Computed values

Zn4SeS3 (P-43m), Se vacancy / r²SCAN with HSE06 band edges / zero-phonon line for hole capture in charge state +1 1.84 eV / reorganization energy for hole capture by the q = +1 defect 1.06 eV / mean phonon energy of the q → q + 1 hole-capture transition with q = +1 16 meV / HR factor S, lower limit (h⁺ capture, charge state +1) 64.5 / classical hole capture barrier (q = +1) 0.14 eV / luminescence band maximum for radiative capture of a hole by the defect with charge +1 0.78 eV
AgZr2(PO4)3 (silver zirconium phosphate) (#167), V(O), Wyckoff position 36f (0.02, 0.2, 0.2) / r²SCAN with HSE06 band edges (remark: further charges may be stable) / zero-phonon line for hole capture in charge state -1 4.61 eV / reorganization energy for hole capture by the q = -1 defect 1.42 eV / mean phonon energy of the q → q + 1 hole-capture transition with q = -1 67 meV / classical hole capture barrier (q = -1) 1.79 eV / luminescence band maximum for radiative capture of a hole by the defect with charge -1 3.18 eV / photoluminescence linewidth at 300 K for recombination of a valence-band hole with the defect in charge state -1 0.78 eV
orthorhombic beryllium silicon nitride (#33), N(i) / r²SCAN with HSE06 band edges / zero-phonon line for hole capture in charge state -1 3.50 eV / reorganization energy for hole capture by the q = -1 defect 1.98 eV / luminescence band maximum for radiative capture of a hole by the defect with charge -1 1.52 eV / photoluminescence linewidth at 300 K for recombination of a valence-band hole with the defect in charge state -1 0.92 eV
karrooite (MgTi2O5) (Cmcm), Ti vacancy / r²SCAN with HSE06 band edges (remark: further charges may be stable) / zero-phonon line (ZPL) for electron capture at q = -1 2.27 eV / Franck-Condon shift d_FC for capture of an electron by a center of charge -1 1.44 eV / ⟨ħω⟩ (e⁻ capture, initial q = -1) 81 meV / lower bound on the electron–phonon coupling strength (Huang–Rhys S) for electron capture at defect charge -1 17.8 / classical NMP barrier (e⁻ capture, initial charge state -1) 0.12 eV
beta-sodium gallate, Na(Ga) / r²SCAN with HSE06 band edges / zero-phonon line (ZPL) for electron capture at q = -1 1.22 eV / Franck-Condon shift d_FC for capture of an electron by a center of charge -1 0.96 eV / ⟨ħω⟩ (e⁻ capture, initial q = -1) 53 meV / lower bound on the electron–phonon coupling strength (Huang–Rhys S) for electron capture at defect charge -1 17.9 / classical NMP barrier (e⁻ capture, initial charge state -1) 0.02 eV
Sr7GeN6 (#60), Ge(i) / r²SCAN with HSE06 band edges / zero-phonon line for hole capture in charge state +1 1.32 eV / reorganization energy for hole capture by the q = +1 defect 0.45 eV / mean phonon energy of the q → q + 1 hole-capture transition with q = +1 50 meV / HR factor S, lower limit (h⁺ capture, charge state +1) 8.9 / classical hole capture barrier (q = +1) 0.43 eV / luminescence band maximum for radiative capture of a hole by the defect with charge +1 0.87 eV
Er$_{2}$Ge$_{2}$O$_{7}$ (P4$_{1}$2$_{1}$2, No. 92), Ge on the Er site / r²SCAN with HSE06 band edges (remark: further charges may be stable) / zero-phonon line for hole capture in charge state -1 3.36 eV / reorganization energy for hole capture by the q = -1 defect 1.20 eV / mean phonon energy of the q → q + 1 hole-capture transition with q = -1 57 meV / HR factor S, lower limit (h⁺ capture, charge state -1) 21.3 / classical hole capture barrier (q = -1) 0.97 eV / luminescence band maximum for radiative capture of a hole by the defect with charge -1 2.16 eV
ilmenite-type zinc metastannate, Al(Sn) / r²SCAN with HSE06 band edges (remark: further charges may be stable) / zero-phonon line (ZPL) for electron capture at q = 0 2.14 eV / Franck-Condon shift d_FC for capture of an electron by a center of charge 0 1.17 eV / ⟨ħω⟩ (e⁻ capture, initial q = 0) 53 meV / lower bound on the electron–phonon coupling strength (Huang–Rhys S) for electron capture at defect charge 0 21.8 / classical NMP barrier (e⁻ capture, initial charge state 0) 0.20 eV / peak photon energy emitted if electron capture by the 0 charge state is radiative 0.97 eV